Simulation summary

* Sc₂CoIn₈ (P4/mmm, #123): r2SCAN+rVV10 N(E) within ~0.4 eV of EF 0.412 states/eV per atom